DFT results

formula & space group & system & method & remark & result \\
\hline
V4As3 & C2/m & (20-1) surface, ending in VAs over VAs2 & r2SCAN & - & workfunction 4.38 eV \\
Sm2Ti2O5S2 & I4/mmm & Zr on Sm's site & r2SCAN with HSE06 band edges & 4f levels left out & donor ionization energy (+/0) 0.01 eV \\
Ti$_2$Ba$_3$O$_7$ & Fmm2, No. 42 & O vacancy ($\mathrm{V_{O}}$), 4a site at x = 0, y = 0, z = 0.51, growth conditions giving the lowest defect formation energy & r2SCAN with HSE06 band edges & further charges may be stable & formation energy ΔE$_f$ with the Fermi level at the center of the bandgap -2.79 eV \\
Al$_2$MgSiN$_4$ & I$\bar{4}$2m, No. 121 & Si vacancy ($\mathrm{V_{Si}}$), under the most favorable growth conditions for the defect & r2SCAN with HSE06 band edges & further charges may be stable & E$_f$(q = -2, E$_F$ = E$_{VBM}$) 14.03 eV; E$_f$(q = -3, E$_F$ = E$_{VBM}$) 18.05 eV; E$_f$(q = -4, E$_F$ = E$_{VBM}$) 22.76 eV \\
monoclinic Pt$_2$LaGe$_2$ (001) surface & P2$_1$/c, No. 14 & top layer Pt, then LaPtGe & r2SCAN & - & workfunction 4.07 eV \\
C10H10N8Ni & P-1 & (110) surface, ending in H over half a plane of C6H4N6, C, HN, C, H, Ni, H, N, CHN, H, CH, C3HN2, C3HN2, CH, H, CHN, N, H, Ni, H, C, HN, C, H, C6H4N6, H, C and N & r2SCAN+rVV10 & - & μ$_{loc}$ (topmost Ni atoms) 0.02 Bohr magnetons \\
ordered Hf$_{0.5}$Zr$_{0.5}$O$_2$ & Pc, No. 7 & Y–W defect pair ($\mathrm{Y_{Hf}}$–$\mathrm{W_{Hf}}$), ordered alloy phase & HSE06 & some electrons of W_Hf–Y_Hf(-5) may be the host's own; W_Hf–Y_Hf(-5) may not be converged; some electrons of W_Hf(-6) may be the host's own; W_Hf(-6) may not be converged; the host may rearrange around W_Hf(-6) & binding energy for Fermi level at the conduction band minimum (positive if bound) -0.38 eV \\
Ba$_3$Nb$_2$O$_{18}$P$_4$ & P$\bar{1}$, No. 2 & interstitial O ($\mathrm{O_{i}}$) & r2SCAN with HSE06 band edges & further charges may be stable & zero-phonon energy for electron capture at a centre of charge +1 3.64 eV; Franck–Condon shift for electron capture at charge +1 1.60 eV; mean energy of the phonons coupled to electron capture by a center of charge +1 81 meV; classical electron capture barrier ΔE$_b$ (initial charge +1) 0.65 eV; PL band maximum ħω_max for radiative capture of a CBM electron in charge state +1 2.04 eV; emission FWHM at 300 K for electron capture in charge state +1 0.89 eV \\
V$_2$SnSrO$_8$ & C2/c, No. 15 & Sb at the Sn position ($\mathrm{Sb_{Sn}}$), under the most favorable growth conditions for the defect & r2SCAN with HSE06 band edges & further charges may be stable & E$_f$(q = +1, E$_F$ = E$_{VBM}$) -3.12 eV \\
In2Te3 & I41md & Sb on Te's site, site 8b at 0 0.24 0.23 & HSE06 & - & (+/0) CTL above the VBM 0.55 eV; donor ionization energy (+/0) 1.36 eV; acceptor ionization energy (0/-) 0.56 eV; (0/-) CTL below the CBM 1.36 eV \\
SnCdAsP & I2$_1$2$_1$2$_1$, No. 24 & C at the As position ($\mathrm{C_{As}}$), under the most favorable growth conditions for the defect & r2SCAN+rVV10 with HSE06 band edges & - & formation energy ΔE$_f$ with the Fermi level at the center of the bandgap 2.78 eV \\
ScAsS$_3$ (103) surface & Pnma, No. 62 & top layer S, then As, S, 2 S, S, ScS and ScAs, from the bulk band edges & HSE06 & - & CBM depth below vacuum 4.57 eV \\
ordered Cu$_2$Hg$_{0.6}$Zn$_{0.4}$SnS$_4$ (001) surface & C2, No. 5 & top layer half a plane of Hg, then S, Cu, S, Sn, S, Cu, S, Hg, S, Cu, S, Sn and S, from the bulk band edges & r2SCAN & - & VBM depth below vacuum 4.98 eV \\
InAgTeSe & I2$_1$2$_1$2$_1$, No. 24 & neutral In vacancy ($\mathrm{V_{In}}$), In-rich chemical potentials & r2SCAN+rVV10 & - & unrelaxed defect formation energy 3.99 eV \\
scheelite-type lanthanum orthoarsenate (101) surface & - & top layer La, then O & r2SCAN & - & perpendicular relaxation of the outermost lanthanum atoms away from the slab's central plane -0.27 Å \\
LiBaAs & P-6m2 & interstitial Ba & HSE06 & further charges may be stable & (2+/+) CTL above the VBM 0.94 eV; (2+/+) CTL below the CBM 0.29 eV \\
zinc-blende Ge$_{0.5}$Si$_{0.5}$ (111) surface & - & top layer Ge, then Si, from the bulk band edges & HSE06 & - & CBM depth below vacuum 4.01 eV \\
MgSr$_2$H$_6$ & P$\bar{3}$m1, No. 164 & Cr at the Mg position ($\mathrm{Cr_{Mg}}$) & r2SCAN with HSE06 band edges & - & emission FWHM at 300 K for electron capture in charge state +4 0.70 eV \\
h-boron nitride & P6$_3$/mmc, No. 194 & Mg–C defect pair ($\mathrm{Mg_{B}}$–$\mathrm{C_{B}}$) & r2SCAN & C_B–Mg_B(-2) has rearranged away from the named sites & binding energy for ($\mathrm{C_{B}}$–$\mathrm{Mg_{B}}$)[2-] formed from $\mathrm{C_{B}}$[-] + $\mathrm{Mg_{B}}$[-] (positive if bound) 0.96 eV \\
bixbyite indium sesquioxide & - & $\mathrm{He_{i}}$ diffusion, neutral charge state & HSE06 & - & E$_m$ (3D) 0.92 eV \\
nowackiite (Zn$_3$Cu$_6$As$_4$S$_{12}$) & - & F at the S position ($\mathrm{F_{S}}$), Wyckoff position 9b at (0.11, 0.36, 0.74) & HSE06 & - & acceptor ionization energy (0/-) 0.83 eV; (0/-) CTL below the CBM 0.80 eV; (-/3-) CTL above the VBM 1.45 eV; (-/3-) CTL below the CBM 0.18 eV \\
AgAcCaTe$_3$ & P2$_1$/m, No. 11 & Ag vacancy ($\mathrm{V_{Ag}}$) & r2SCAN+rVV10 with HSE06 band edges & further charges may be stable & unpaired electron count at charge 0 1; unpaired electron count at charge -1 0.00 \\
Os$_2$YbSi$_2$ & I4/mmm, No. 139 & - & r2SCAN & - & distance between the nearest osmium and silicon atoms 2.38 Å; distance between the nearest ytterbium and osmium atoms 3.18 Å \\
Bi$_2$Ti$_4$O$_{11}$ (bismuth tetratitanate) & C2/c, No. 15 & Sn at the Bi position ($\mathrm{Sn_{Bi}}$) & r2SCAN with HSE06 band edges & - & ZPL energy for hole capture by the -1 charge state 1.87 eV; Franck-Condon shift d$_{FC}$ for capture of a hole by a center of charge -1 0.94 eV; mean phonon energy E$_{ph}$ for capture of a hole by the -1 charge state 48 meV; lower limit of the Huang-Rhys parameter for hole capture at q = -1 19.8; ΔE$_b$ (classical, nonradiative hole capture, q = -1) 0.23 eV; emission maximum assuming radiative hole capture by a center of charge -1 0.92 eV \\